DD-PBE0 on HSE06 geometries gives the vacancy-P pair (v<sub>N</sub>–P<sub>Si</sub>) in beta-silicon nitride [P6<sub>3</sub>/m] (charge -1, spin 1/2, on the N site with 3 Si at a mean 1.74 Å, about C1 symmetry, nucleus: Si with 3 N at 1.80 to 1.81 Å, 2.69 Å from the atom with the most spin) (remark: this charge is never the stable one; the isotropic part lacks core polarization) an isotropic hyperfine constant a(²⁹Si) of -425 MHz and an axial spin-dipolar term b of the ²⁹Si A-tensor (A∥ = a<sub>iso</sub> + 2b) of -20.7 MHz.

r²SCAN+rVV10//rev-vdW-DF2 predicts that breakdown of W(CH<sub>3</sub>)<sub>3</sub> already adsorbed on tungsten (110) into W(CH<sub>3</sub>)<sub>2</sub>* and CH<sub>3</sub>* (remark: the same calculation in rev-vdW-DF2 missed its lab check) has a barrier height from the adsorbed reactant to the transition state of 0.20 eV.

HISS + transition-state theory with a kT/h prefactor predicts that a vacant O site near the interface of orthorhombic-phase Hf<sub>0.5</sub>Zr<sub>0.5</sub>O<sub>2</sub>(100) on amorphous SiO<sub>2</sub> (5.9 Å into the orthorhombic Hf0.5Zr0.5O2 from interface 1, total charge +1, reaction: H in the O vacancy → the vacancy + H on a nearby anion) (remark: one path at one site in one model; not checked against measurements) has a log₁₀ of the forward reaction rate (s⁻¹) including zero-point energy at 125 °C of -25.4 and a log₁₀ of the forward reaction rate (s⁻¹) including zero-point energy at 400 °C of -9.5.

PBEsol gives ZrPdSb [Pnma] (r2SCAN-relaxed structure, b < a < c) a ρ₀λ product along a (constant mean free path approximation) of 20.7 ×10⁻¹⁶ Ω m², a b-axis ρ₀λ figure of merit in the constant-mean-free-path approximation of 40.1 ×10⁻¹⁶ Ω m², a (ρ₀λ)_c, constant mean free path of 28.4 ×10⁻¹⁶ Ω m² and a product of bulk resistivity and electron mean free path ρ<sub>0λ</sub> (constant λ, conductivity averaged over directions) of 27.7 ×10⁻¹⁶ Ω m².

PBE0-D3(BJ) predicts that the gas-phase reaction RuH2(PF3)4 → Ru(PF3)4 + H2 (remark: not checked against measurements) has a ΔH_298K for the reaction of 156.1 kJ mol⁻¹ and a reaction entropy at 298 K and 1 bar of 113 J/(mol K).

r²SCAN + T-matrix predicts that an Al atom occupying an In lattice site (Al<sub>In</sub>) in zincblende indium(III) phosphide [F-43m] (charge state q = 0) (remark: not checked against measurements) has a resonance frequency for phonon scattering of 3.1 THz.

ωB97M(2)//PBE0-D3(BJ) predicts that the gas-phase reaction MoCl5(OiPr) → MoCl5 + OiPr (remark: not checked against measurements) has a reaction enthalpy for bond cleavage at 298 K of 220.5 kJ mol⁻¹.

binary-encounter-Bethe (BEB) theory on Hartree-Fock orbitals with an ωB97M-V threshold predicts that gaseous GeH(NH2) (name: amidohydridogermanium) (remark: not checked against measurements) has a total ionisation cross section σ<sub>ion</sub> for 10 eV electrons of 0.237 Å², a total ionisation cross section σ<sub>ion</sub> for 12 eV electrons of 0.823 Å², a total ionisation cross section σ<sub>ion</sub> for 15 eV electrons of 1.88 Å², a total ionisation cross section σ<sub>ion</sub> for 20 eV electrons of 3.39 Å², a total ionisation cross section σ<sub>ion</sub> for 30 eV electrons of 5.37 Å² and a total ionisation cross section σ<sub>ion</sub> for 50 eV electrons of 6.66 Å².

r²SCAN with HSE06 band edges gives Cu in an interstitial position (Cu<sub>i</sub>) in A-type lanthana (chemical potentials referenced to the elemental phases) (remark: a lower state may be missing; not checked against measurements) a midgap formation energy of 2.75 eV and an energetically most favorable charge state, Fermi level halfway between VBM and CBM of 1 e.

transition-state theory on ωB97M-V//r²SCAN+rVV10 predicts that the reaction Hf(NEtMe)4 → HfC12H32N4(H)* (in which the surface's O-H bond parts, with what it took from the surface in brackets; Hf(NEtMe)4 = tetrakis(ethylmethylamido)hafnium) at a full inhibitor layer of (dimethylamino)trimethylsilane (bound by SiMe3(NMe2) + H* → SiC3H9* + C2H7N; 2.5 per nm²), less one molecule per cell, on amorphous HfO<sub>2</sub> with 6.7 OH/nm² (1.19 nm² slab cell, gas phase at 10 Pa) (remark: not checked against measurements; crowded by its periodic images; one patch of a glass that a learned potential made; with estimated vibrations) has a log10 of the forward rate constant from the adsorbed state (s⁻¹) at 250 °C of 1.3.

r²SCAN+rVV10 gives NH2 adsorbed on Si(100)-(2×1), with one F on each dimer atom (coverage 0.85 per nm², intact) (remark: at best metastable, as a reacted form is lower in r2SCAN+rVV10; a bond of the surface opens) a shortest bond from adsorbate N to surface Si of 1.70 Å and a largest Δd(N-H) on adsorption of -0.017 Å.

DD-r²SCAN predicts that Cr on Zr's site in monoclinic ZrO2 [P21/c] (net spin 3 μB at charge -1 and 4 μB at charge -2) (remark: one vibration describes it poorly; the host also self-traps holes; such barriers missed their lab check, and real ones can be far lower) has a Marcus hole-capture barrier, q = -2 of 1.40 eV.

ωB97M(2)//PBE0-D3(BJ) gives the gas-phase reaction Bi(NEt2)3 → Bi(NHEt)(NEt2)2 + C2H4 (remark: not checked against measurements) a ΔH‡_298K for a single step of 251.9 kJ mol⁻¹.

harmonic transition-state theory on r²SCAN+rVV10//rev-vdW-DF2 predicts that SiH<sub>2</sub>CH<sub>3</sub>* decomposition to SiHCH<sub>3</sub>* + H* on the Si termination of C49-TiSi<sub>2</sub>(021) in the a < c < b cell setting (remark: the same calculation in rev-vdW-DF2 missed its lab check on barriers) has a lg(k<sub>fwd</sub>/s⁻¹) at 200 °C of 9.1, a lg(k<sub>fwd</sub>/s⁻¹) at 300 °C of 9.8, a lg(k<sub>fwd</sub>/s⁻¹) at 400 °C of 10.2 and a common logarithm of the rate constant of the back reaction in s⁻¹ per site, at 300 °C and unit coverages of 7.7.

rev-vdW-DF2//r²SCAN+rVV10 predicts that a full inhibitor layer of acetylacetone (enol) (bound by Hacac + OH* → C5H7O2* + H2O) on OH-terminated wz-CoO(0001), 5.7 bridge-bonded OH per nm², a model for cobalt's native oxide (2.8 molecules per nm² in a 1.40 nm² surface cell) (remark: r2SCAN+rVV10 missed its lab check on layers' densities and losses; this method nearly closes the oxide's gap) has an average reaction energy per molecule of -0.59 eV and a reaction energy for reinstating the most weakly bound molecule in the layer of -0.36 eV.

LDA predicts that rutile-structured TiO<sub>2</sub> with B-for-Ti and F-for-O substitutions (1 and 1, respectively, per 8-f.u. supercell) (most stable of the configurations considered, sp. gr. P1, a ≤ b (ideal rutile axes), single domain at 0 K, cell fixed at its stress-free shape and volume) (remark: the same calculation in r2SCAN+rVV10 missed its lab check; the cell is polar, so this may be a frozen ferroelectric's response; undoped rutile TiO2 comes out much too soft) has a mean static dielectric constant ε<sub>0</sub> of 70.3, a static relative permittivity along the a axis of 70.2, a static κ along the b axis of 73.9 and a static permittivity ε<sub>c</sub> of 66.7.

HSE06 on r²SCAN+rVV10 geometries predicts that rock salt Ga0.75Sc0.25N with Lu on 16.7% of the cation sites (stress-free, one quasi-random Ga28Sc12Lu8N48 cell) (remark: this method missed its lab check) has a calculated electronic band gap (counting any defect levels) of 2.6 eV.

r²SCAN on HSE06 geometries predicts that an Al vacancy defect (v<sub>Al</sub>) in θ-aluminum oxide (charge -1, spin 1, on the Al site with 4 O at a mean 1.77 Å, about C2h symmetry, nucleus: Al with 4 O at 1.73 to 1.80 Å, 3.2 Å from the atom with the most spin, mean of 2 alike) (remark: the isotropic part lacks core polarization) has an a<sub>iso</sub>(²⁷Al) of -0.27 MHz and a ²⁷Al anisotropic hyperfine constant b (A∥ = a + 2b) of 0.28 MHz.

ωB97X-D3(BJ) predicts that gaseous SiBr(NMe2)2 (name: bromobis(dimethylamido)silicon) has an interatomic distance d(Si-Br) of 2.267 Å, a distance from the Si centre to the nearest ligand N atom of 1.712 Å, a max. central atom-ligand distance d(Si-N) of 1.718 Å, a smallest Br–Si–N valence angle of 107 °, a widest angle at silicon between Si–Br and Si–N bonds of 112 ° and a N-Si-N bond angle of 108 °.

HSE06 on r²SCAN geometries gives an O atom (bonded to 2 In, 1 Ga and 1 Zn at 1.80 to 2.47 Å) in amorphous InGaZnO4 (cooled at 3 K/ps) (defect-free, quenched sample 3) (remark: such values missed their lab check; a learned potential made the glass) a ¹⁷O quadrupole coupling C_Q (eQV_zz/h) of 2.34 MHz.

r2SCAN gives Ni on Al's site in GaAl7N8 [Cm] (an ordered alloy, on the 2a site with 4 N neighbours at a mean 1.90 Å) a number of unpaired electrons per defect of charge +2 of 1, a number of unpaired electrons per defect of charge +1 of 2, a number of unpaired electrons per defect of charge 0 of 3, a number of unpaired electrons per defect of charge -1 of 2, a number of unpaired electrons per defect of charge -2 of 1 and a m<sub>loc</sub>(Ni), q = +2, PAW-sphere projection of 0.77 μB.

r²SCAN+rVV10 gives a polar Pca2_1 Hf<sub>0.5</sub>Zr<sub>0.5</sub>O<sub>2</sub>(001) slab between the (110) faces of two rhodium electrodes shorted together (8 cation planes thick, ordered alloy, fcc Rh strained to fit the film, abrupt single-domain model, polarization counted from cubic fluorite, polarized from bottom to top, with one O vacancy in the outermost layer at the bottom interface, one per 79 Å², neutral cell) (remark: not checked against measurements) a ΔE<sub>vac</sub> (ref. O<sub>2</sub>, 0 K, uncorrected) of 3.60 eV, a defect-induced Bader electron gain of the bottom electrode's own atoms of 0.83 and an electrons transferred from defect to top-electrode atoms (Bader) of 0.05.

PBEsol on r²SCAN geometries predicts that Ag interstitial in a-WN (relaxed from the largest voids, site-averaged) (remark: not checked against measurements; a learned potential made the glass; the glass settled further at some sites) has a solution energy referenced to bulk Ag of 1.57 eV.

LDA predicts that Ce-substituted Pca2₁ HfO<sub>2</sub>, 6.25% of cation sites (lattice-matched to the polar phase's (111) plane under 0% biaxial strain, own minimum-energy orientation, cation disorder from a single Hf<sub>30</sub>Ce<sub>2</sub>O<sub>64</sub> SQS) (remark: not checked against measurements) has a film energy relative to the polar orthorhombic phase (Pca2_1) film of 0.0 meV per formula unit.